DFT results

Ba2HFCl2 in P-4m2, on the lattice of Sr2HFCl2; optPBE-vdW (remark: without LO-TO splitting); top optical phonon 945 cm-1
InH3 in Immm; DFT (LDA); volume 11.0 Å³/atom
V<sub>7</sub>Re in #139; WC; density of states within about 0.2 eV of the Fermi level 1.393 states/eV per atom
Mg<sub>6</sub>SeTe<sub>5</sub> in #146, biaxially strained by +3% in the (10-10) plane; r²SCAN+D4+SOC; calculated band gap 2.43 eV
GaAl<sub>2</sub>B<sub>2</sub>N<sub>5</sub> in #44, pressure: 8 GPa; r²SCAN0; calculated smallest direct gap 5.258 eV
HfZr<sub>4</sub>Cu in #123; DFT (r2SCAN); volume 21.1 Å³/atom
BaSrSnO4 in Cmcm; DFT (r2SCAN); volume 15.7 Å³/atom
NaCl-type beryllium sulphide; GW (G0W0@r²SCAN); calculated smallest direct gap 5.298 eV